Simulation summary

[r2SCAN] RuRhSb2 in P21/m: formation energy = -0.38 eV/atom
[r2SCAN] LaCuGeH in P-3m1: formation energy = -0.64 eV/atom
[r2SCAN] Ir2BeAl in Fm-3m: formation energy = -0.83 eV/atom
[r2SCAN] Ba2PdH4 in I4/mmm: formation energy = -0.62 eV/atom